{"compound": "rhombohedral MgLi3Na3Br8", "space_group": "R-3m, no. 166", "method": "r2SCAN+rVV10", "CBM effective mass [m_0]": 0.34}
{"compound": "rhombohedral GdRbTe2", "space_group": "R-3m, no. 166", "method": "r2SCAN+rVV10", "hull distance [meV atom⁻¹]": 0.0, "cohesive energy per atom [eV per atom]": 4.17, "calculated density [g/cm3]": 5.53, "formation energy with SOC [eV per atom]": -1.627}
{"compound": "tetragonal Co2CaB2N", "space_group": "I4/mmm, no. 139", "method": "r²SCAN", "Bader volume averaged over Ca sites [Å3]": 11.1, "Bader volume averaged over Co sites [Å3]": 12.1, "Bader volume averaged over B sites [Å3]": 6.9, "Bader volume averaged over N sites [Å3]": 13.2}
{"compound": "NiAgSn2", "space_group": "P-3m1", "method": "r²SCAN", "nickel 3d density of states at the Fermi energy per eV per nickel atom": 0.43, "silver 4d density of states at the Fermi energy per eV per silver atom": 0.071, "tin 5s density of states at the Fermi energy per eV per tin atom": 0.061, "tin 5p density of states at the Fermi energy per eV per tin atom": 0.40}
{"compound": "rhombohedral Ru2CuKO8", "space_group": "R-3, no. 148", "method": "r²SCAN", "Cu local moment [Bohr magnetons]": -0.41, "Ru local moment [Bohr magnetons]": 0.51}
{"compound": "Na2CaPaS4", "space_group": "P2/m", "method": "r²SCAN", "calculated band gap [eV]": 0.73}
{"compound": "monoclinic CoCeNa2F8", "space_group": "P2/m, no. 10", "method": "r2SCAN+U", "CBM effective mass [m_0]": 17.00}
{"compound": "monoclinic Pd6Sr2GeSb", "space_group": "C2/m, no. 12", "method": "r²SCAN", "reflectance at a wavelength of 450 nm [%]": 51, "reflectance at a wavelength of 550 nm [%]": 50, "reflectance at a wavelength of 633 nm [%]": 49, "reflectance at a wavelength of 650 nm [%]": 50}